1. 2H-VS2 (space group P63/mmc, hexagonal), freestanding sheet, 2L: PBE+D3(BJ) cleavage energy Ecl 0.6 J/m^2
2. alpha-GeSe, freestanding sheet, 1 monolayer: rev-vdW-DF2 (remark: doubtful) cleavage energy Ecl 0.5 J/m^2
3. InTe (space group R3m, rhombohedral), freestanding sheet, 3L: PBE+D3(BJ) cleavage energy Ecl 0.3 J/m^2
4. MoWSe4 (space group Pmmn, orthorhombic), freestanding sheet, 2L: PBE+D3(BJ) cleavage energy Ecl 0.6 J/m^2
5. LiBiCl4 (space group C2/m), sheet, 1 layer: PET-OMAD-S+D3(BJ) (machine-learned potential) cleavage energy Ecl 0.3 J/m^2
6. CdI2-type HfSe2, freestanding sheet, 3L: DFT-LDA cleavage energy Ecl 0.2 J/m^2
7. ZrHfSe2Te2 (space group Pm, monoclinic), freestanding sheet, 2L: PBE+D3(BJ) cleavage energy Ecl 0.5 J/m^2
8. PbFBr (space group P4/nmm, tetragonal), freestanding sheet, 2L: vdW-DF cleavage energy Ecl 0.3 J/m^2
9. In4TeSeS2 (space group Cm, monoclinic), freestanding sheet, 1 monolayer: PBE+D3(BJ) cleavage energy Ecl 0.3 J/m^2
10. PbBr2 (space group Pnma, orthorhombic), freestanding sheet, 2L: rev-vdW-DF2 cleavage energy Ecl 0.2 J/m^2
11. graphite (C) (space group P63/mmc, hexagonal), freestanding sheet, 2L: optB88-vdW (remark: doubtful) cleavage energy Ecl 0.5 J/m^2
12. Ga3Te2Se (space group Cm, monoclinic), freestanding sheet, 2L: PBE+D3(BJ) cleavage energy Ecl 0.3 J/m^2